When Ta₆WC₇(0 0 1) in C2/m (13.9 Å film) is calculated with r²SCAN+SOC, the density of states N(E) averaged over approximately E_F ± 0.2 eV is 0.293 states/eV per atom.

We ran GGA-PBEsol on a (100)-oriented film of KAuBr₃ (about 11 Å thick (on the ordered crystal's own axes), with I for the outermost Br) (remark: doubtful) and found that its distance from a substituted site to the nearest host atom in the film is 2.594 Å.

When Ta₂MnSe₄ in P1̄ is calculated with PBEsol+DMFT, the maximum dynamically screened moment of a d shell in the paramagnetic state is 4.060 μB and the largest instantaneous d-shell moment m_inst is 4.138 μB.

When KAlSeTe in I212121 is calculated with GGA-PBEsol, the atomic volume is 31.9 Å3/atom.